## HfO2 (space group Pca21), Mg on Hf's site next to Sc on Hf's site, charge 0, spin 1/2, about C1 symmetry, nucleus: Mg with 7 O at 1.98 to 2.43 Å, part of the defect, 2.43 Å from the atom with the most spin
r2SCAN on HSE06 geometries results
remark: a lower, rearranged state exists; the electron may be partly the host's own; the isotropic part lacks core polarization
isotropic HFCC of magnesium-25: 0.91 MHz
b(²⁵Mg) = (A∥ − a)/2: -0.21 MHz

## alpha-Al2O3, Y_{Al}–H_{i} complex, charge 0, spin 1/2, about C1 symmetry, nucleus: Al with 6 O at 1.87 to 1.97 Å and 1 H at 1.91 Å, 1.91 Å from the atom with the most spin
r2SCAN on HSE06 geometries results
remark: this charge is never the stable one; the isotropic part lacks core polarization
isotropic ²⁷Al HFCC: -29.2 MHz
²⁷Al dipolar hyperfine coupling b (A∥ = a_iso + 2b): 3.00 MHz

## amorphous Ta3N5, reaction Ta-N + CH3OH → Ta-OCH3 + H-N of one molecule with one Ta-N bond, at one 1.98 Å bond picked for a low transition state, with the attacked Ta bonded to 5 N, and the leaving N to 3 Ta at angles of 95° and 159° to the bond
transition-state theory on r2SCAN+rVV10 results
remark: not checked against measurements; a learned potential made the glass; other bonds change too; includes the molecule's move from another atom, where it may react more easily; the attacked bond doesn't fully break; no tunnelling or back reaction
log10(A/s⁻¹) at 25 °C (ZPE term included in A): 14.6
log10(A/s⁻¹) at 400 °C (ZPE term included in A): 13.9
log10(A/s⁻¹) at 900 °C (ZPE term included in A): 13.7

## the gas-phase dissociative electron attachment e⁻ + ScCl3(PMe3) → ScCl2(PMe3) + Cl⁻
r2SCAN-D4//ωB97X-D3(BJ) results
remark: not checked against measurements
reaction threshold energy from thermochemistry at 0 K: 1.92 eV

## hydroxyl-terminated beta-Ga2O3 (010) surface carrying 5.8 OH/nm² at terminal sites and 5.8 OH/nm² at bridging sites, surface Ga atom (bonded to 5 O, and to O of the adsorbate; 1.8 Å below the adsorbate-free surface's top heavy atom) beside the adsorbed product of the step O-GaEt2* + H2O → O-GaEt(OH)* + C2H6 (earlier: GaEt3 binds at O-H and loses Et as C2H6), surface concentration Γ = 0.73 nm⁻²
PBEsol ΔSCF on r2SCAN+rVV10 geometries results
remark: its lab check passed, but had no case like this; its calibration, in a metal, may not carry over; the product may have lower forms
binding energy Eb of the gallium 2p3/2 level with respect to the vacuum level of the surface without adsorbates (calibrated to one measured line): 1122.05 eV

## tetragonal rutile SnO2, Cu_{Sn} center, charge 0, spin 3/2, about C2v symmetry, nucleus: O with 1 Cu at 2.08 Å and 2 Sn at 2.22 Å, 2.08 Å from the atom with the most spin
DD-PBE0 on HSE06 geometries results
remark: the ground state is unsure
¹⁷O hyperfine coupling (Axx + Ayy + Azz)/3: -31.5 MHz
anisotropic part b of the ¹⁷O hyperfine interaction (A∥ = a_iso + 2b): -41.9 MHz
¹⁷O CQ: -12.8 MHz
spin density integrated over the atom's Voronoi cell: 0.962 electrons

## a-Ga-Zn-O (cation ratio Ga:Zn = 1:2), O atom (bonded to 1 Ga and 2 Zn; to 2 Ga and 1 Zn without the defect; 1.80 Å from the defect) at an O vacancy with one H 3.8 Å away (charge -1; as H on metal; the missing O was bonded to 2 Ga and 1 Zn; the metals nearest to the vacant site are Zn at 1.7 Å, Ga at 1.8 Å, Zn at 2.1 Å, Zn at 2.4 Å and Zn at 2.8 Å)
HSE06 on r2SCAN geometries results
remark: such values missed their lab check; a learned potential made the glass; metals trap two of the electrons, and in HSE06 such forms are almost never as stable as charge +1; the sign means little, as η is near 1
¹⁷O quadrupole coupling C_Q (eQV_zz/h): 3.89 MHz

## GaN, Cd_{Ga}–In_{Ga} complex, charge +1, spin 1, about C1 symmetry, nucleus: Cd with 4 N at 2.11 to 2.20 Å, part of the defect, 2.19 Å from the atom with the most spin
PBEsol on HSE06 geometries results
remark: the isotropic part lacks core polarization
isotropic part of the hyperfine interaction with cadmium-111: 120 MHz
b(¹¹¹Cd) [A∥ = a + 2b]: 9.54 MHz